compound & symmetry & system & method & remark & energy of substitution [eV] \\
\hline
α-As2Te3 & C2/m & Ag replacing As (Ag_As) (6-fold site), sublattice concentration 1/12 & r2SCAN+D3(BJ) & - & 0.7 \\
Ag5ZnIn & P4/mmm & Sn replacing In (Sn_In), sublattice concentration 1/4 & SevenNet-l3i5 (machine-learned potential) & - & 0.1 \\
ordered In0.5Al0.5P & Pm & C replacing P (C_P) (site 1 of 6), sublattice concentration 1/12 & PBEsol+D3 & doubtful: it includes the strain energy of another functional's geometry & 3.0 \\
Li2In2STe3 & C2 & Sb replacing Te (Sb_Te) (site 1 of 2), sublattice concentration 1/12 & PET-OMat-S (machine-learned potential) & - & 1.5 \\
LaCr6S8 & R-3 & Cl replacing S (Cl_S) (3-fold site), sublattice concentration 1/16 & rVV10 & doubtful: it includes the strain energy of another functional's geometry & -0.1 \\
Tl5Te2Br & I4/mcm & S replacing Br (S_Br), sublattice concentration 1/4 & DFT (r2SCAN) & - & 1.6 \\
Pd2InO4 & C2/c & Ga substituting for In, 1 in 4 & hybrid DFT (HSE06) & - & 0.0 \\
LaTaO4 & Cmc21 & Ba substituting for La, 1 in 4 & MACE-MPA-0 (machine-learned potential) & - & 2.8 \\
IrIn6Se2S & P1 & Te replacing Se (Te_Se) (5-fold site), sublattice concentration 1/6 & DFT (PBEsol) & - & 0.4 \\
Ca2AgZn2P3 & P6_3/mmc & Ge replacing P (Ge_P) (4-fold site), sublattice concentration 1/18 & DFT (r2SCAN) & - & 1.2 \\
GdCu2O4 & I4_1/a & N replacing O (N_O), sublattice concentration 1/16 & DFT (PBEsol) & - & 3.6 \\
ordered PtS0.5Se1.5 & - & In replacing Pt (In_Pt) (next to 6 Se) in a sheet, sublattice concentration 1/12 & DFT (PBEsol) & - & 0.7 \\
In3Ga4AlN8 & R3m & Ge substituting for In (site 2 of 3), 1 in 9 & r2SCAN+rVV10 & - & -0.2 \\
TiSi2C3 & Imm2 & Ga replacing Si (Ga_Si), sublattice concentration 1/10 & optB88-vdW & doubtful: it includes the strain energy of another functional's geometry & 2.4 \\
Ga2Se2Te & I4_1md & Ge replacing Se (Ge_Se), sublattice concentration 1/16 & DFT (r2SCAN) & - & 2.4 \\
2H-ScCuO2 & P6_3/mmc & Hf replacing Sc (Hf_Sc), sublattice concentration 1/8 & DFT (r2SCAN) & doubtful & 2.0 \\
Ba3Mg2Al7 & R-3m & Si replacing Al (Si_Al) (6-fold site), sublattice concentration 1/28 & TM & doubtful & -0.2 \\
famatinite-type Cu3SbSe4 & - & Na replacing Sb (Na_Sb), sublattice concentration 1/4 & DFT (LDA) & doubtful: it includes the strain energy of another functional's geometry & -0.2 \\
MgZr3C2 & P63/mmc & N substituting for C, 1 in 12 & r2SCAN+D3(BJ) & - & -2.0 \\
Ti2W4CN5 & P3m1 & B replacing C (B_C), sublattice concentration 1/4 & DFT (PBEsol) & - & 1.1 \\
RbEuS2O8 & C2/c & Br substituting for O (site 2 of 4), 1 in 32 & hybrid DFT (HSE06) & - & 2.9 \\
Cu2HgSnTe4 & I-42m & Ag replacing Cu (Ag_Cu), sublattice concentration 1/8 & hybrid DFT (HSE06) & - & 0.2 \\
Cu2O & Pn-3m & Rh substituting for Cu, 1 in 16 & DFT (PBEsol) & - & 1.2 \\
Hf2Ge & I4/mcm & Au substituting for Hf, 1 in 16 & OFR2 & doubtful: it includes the strain energy of another functional's geometry & 2.0 \\
SrH2O2 & Pnma & Pb replacing Sr (Pb_Sr), sublattice concentration 1/8 & rSCAN & doubtful: it includes the strain energy of another functional's geometry & 4.4 \\
Zn3Ga2Ge3N8 & Cmm2 & Pb replacing Ga (Pb_Ga) (site 1 of 2), sublattice concentration 1/4 & r2SCAN+SOC & doubtful: it includes the strain energy of another functional's geometry & 4.0 \\
Ga7P6As & R3m & Ge substituting for Ga (site 6 of 7), 1 in 21 & vdW-DF-C09 & doubtful: it includes the strain energy of another functional's geometry & 1.6 \\
CuCo2Te4 & I4_1/amd & Sb replacing Te (Sb_Te), sublattice concentration 1/16 & r2SCAN+SOC & doubtful: it includes the strain energy of another functional's geometry & 0.5 \\
Mg4RhAg & P4/mmm & Zn replacing Ag (Zn_Ag), sublattice concentration 1/4 & SCAN & doubtful: it includes the strain energy of another functional's geometry & 0.4 \\
NiGe & P4/nmm & Pt replacing Ni (Pt_Ni), sublattice concentration 1/16 & rVV10 & doubtful: it includes the strain energy of another functional's geometry & -0.2 \\
Mg3Cd3Se4Te2 & P3m1 & Sb replacing Te (Sb_Te) (next to 4 Cd), sublattice concentration 1/8 & DFT (r2SCAN) & - & 1.6 \\
Ti2NbSi6 & C222 & Bi replacing Si (Bi_Si) (14-fold site), sublattice concentration 1/24 & DFT (PBEsol) & - & 2.2 \\